r²SCAN+U predicts that Ba3NiO4 (R-3) has a D_calc of 5.99 g cm⁻³ and an E_compound − E_competing phases of 30 meV per atom.
r2SCAN meta-GGA predicts that HgMoTe2 (R3m) has a D_calc of 7.85 g cm⁻³, an E_compound − E_competing phases of 42 meV per atom and an atomisation energy per atom of 2.86 eV per atom.
optB86b-vdW predicts that hafnium chloronitride (R-3m) has a D_calc of 7.41 g cm⁻³ and an E_compound − E_competing phases of -147 meV per atom.
r2SCAN meta-GGA predicts that potassium metaarsenate (P2_12_12_1) has a D_calc of 3.07 g cm⁻³, an E_compound − E_competing phases of 10 meV per atom and an atomisation energy per atom of 4.08 eV per atom.
r2SCAN meta-GGA gives RhHf7Zr8O32 (P1) a D_calc of 7.96 g cm⁻³, an E_compound − E_competing phases of 49 meV per atom and an atomisation energy per atom of 7.43 eV per atom.
r²SCAN+rVV10 predicts that CdInAsS (Pca2_1) has a D_calc of 5.23 g cm⁻³, an E_compound − E_competing phases of 22 meV per atom and an atomisation energy per atom of 3.08 eV per atom.
r2SCAN meta-GGA predicts that LaNi2Si (Cmcm) has a D_calc of 6.87 g cm⁻³, an E_compound − E_competing phases of 40 meV per atom, an atomisation energy per atom of 5.10 eV per atom and an electronic DOS g(E_F) of 0.67 per eV per atom.
When BaGe2P2 (P42mc) is measured, the density is 4.6 g/cm³ (single crystal, measured density). r2SCAN meta-GGA gives BaGe2P2 (P42mc) a D_calc of 4.56 g cm⁻³, an E_compound − E_competing phases of -21 meV per atom and an atomisation energy per atom of 3.94 eV per atom.
r²SCAN+rVV10 gives CsLaZnS3 (Cmcm) a D_calc of 4.10 g cm⁻³, an E_compound − E_competing phases of 9 meV per atom and an atomisation energy per atom of 4.43 eV per atom.
In the lab, Li3BN2 (α, tetragonal, P42212) shows a density of 1.747 g/cm³ (calculated from X-ray cell). r²SCAN+rVV10 predicts that Li3BN2 (P42/mnm) has a D_calc of 1.80 g cm⁻³, an E_compound − E_competing phases of -201 meV per atom and an atomisation energy per atom of 4.44 eV per atom.
r2SCAN meta-GGA gives CaTa3NbO11 (P6322) a D_calc of 6.86 g cm⁻³, an E_compound − E_competing phases of 3 meV per atom and an atomisation energy per atom of 7.14 eV per atom.
r²SCAN+U predicts that Ba16Co15GaO48 (P-1) has a D_calc of 6.07 g cm⁻³ and an E_compound − E_competing phases of 13 meV per atom.
HSE06 hybrid DFT predicts that zirconium digermanide (Cmcm) has a D_calc of 7.25 g cm⁻³ and an E_compound − E_competing phases of -52 meV per atom.
r²SCANh predicts that FeTi15S32 (Cm) has a D_calc of 3.17 g cm⁻³ and an E_compound − E_competing phases of 39 meV per atom.
r²SCAN+rVV10 gives Ge12Sb14OTe32 (P1) (NM calculation) a D_calc of 6.05 g cm⁻³ and an atomisation energy per atom of 2.96 eV per atom.
r²SCAN+rVV10 gives CuC2H4SI (P4/n) a D_calc of 3.33 g cm⁻³, an E_compound − E_competing phases of 51 meV per atom and an atomisation energy per atom of 3.87 eV per atom.
r2SCAN meta-GGA predicts that Ru16N (P-3m1) (NM calculation) has a D_calc of 12.11 g cm⁻³, an atomisation energy per atom of 6.11 eV per atom and an electronic DOS g(E_F) of 0.776 per eV per atom.
r2SCAN meta-GGA predicts that Ti6ZnSb (P-6m2) has a D_calc of 5.82 g cm⁻³, an E_compound − E_competing phases of 29 meV per atom, an atomisation energy per atom of 4.28 eV per atom and an electronic DOS g(E_F) of 0.74 per eV per atom.
r2SCAN meta-GGA gives Ti6Sn2N (P-3m1) a D_calc of 6.15 g cm⁻³, an E_compound − E_competing phases of -16 meV per atom, an atomisation energy per atom of 5.15 eV per atom and an electronic DOS g(E_F) of 0.66 per eV per atom.
rev-vdW-DF2 gives BiGa7Se20 (Cm) a D_calc of 5.22 g cm⁻³ and an E_compound − E_competing phases of 49 meV per atom.
r²SCAN+U predicts that TlFeO3 (Pnma) has a D_calc of 8.94 g cm⁻³ and an E_compound − E_competing phases of 30 meV per atom.
r2SCAN meta-GGA predicts that Rh2MnAl (Fm-3m) has a D_calc of 8.79 g cm⁻³, an E_compound − E_competing phases of -13 meV per atom, an atomisation energy per atom of 5.27 eV per atom and an electronic DOS g(E_F) of 0.47 per eV per atom.
B3LYP gives Cd11Pd(CN2)12 (C2/m) a D_calc of 4.62 g cm⁻³ and an E_compound − E_competing phases of 158 meV per atom.
r2SCAN meta-GGA gives Bi8VSb7O32 (P-1) a D_calc of 8.19 g cm⁻³, an E_compound − E_competing phases of 25 meV per atom and an atomisation energy per atom of 4.27 eV per atom.
r2SCAN meta-GGA gives Cu3SiS4 (I-42m) a D_calc of 4.13 g cm⁻³, an E_compound − E_competing phases of -18 meV per atom and an electronic DOS g(E_F) of 0.83 per eV per atom.
r²SCAN+U predicts that YMnW2O8 (P2) has a D_calc of 7.41 g cm⁻³ and an E_compound − E_competing phases of 13 meV per atom.
r2SCAN meta-GGA gives RbHfF5 (Cmce) a D_calc of 5.71 g cm⁻³, an E_compound − E_competing phases of -24 meV per atom and an atomisation energy per atom of 5.50 eV per atom.
GGA-PBEsol predicts that PdGa7Al8Sb16 (P1) has a D_calc of 4.98 g cm⁻³, an E_compound − E_competing phases of 77 meV per atom and an electronic DOS g(E_F) of 0.30 per eV per atom.
r2SCAN meta-GGA gives TbAl2Si2 (P-3m1) a D_calc of 4.46 g cm⁻³, an E_compound − E_competing phases of -9 meV per atom and an electronic DOS g(E_F) of 0.31 per eV per atom.
In experiments on ZrN (Fm-3m), the cohesive energy is 7.26 eV per atom. In experiments on ZrN (fcc, Fm-3m), the density is 7.09 g/cm³. r²SCAN+rVV10 predicts that B1 zirconium(III) nitride (NM calculation) has a D_calc of 7.28 g cm⁻³, an atomisation energy per atom of 7.39 eV per atom and an electronic DOS g(E_F) of 0.322 per eV per atom.
r²SCAN+rVV10 predicts that Na3BiO4 (P2/c) has a D_calc of 5.56 g cm⁻³, an E_compound − E_competing phases of -76 meV per atom and an atomisation energy per atom of 3.74 eV per atom.
r²SCAN+U predicts that Ca7CuV8O16 (C2/m) has a D_calc of 4.60 g cm⁻³, an E_compound − E_competing phases of 104 meV per atom and an electronic DOS g(E_F) of 0.34 per eV per atom.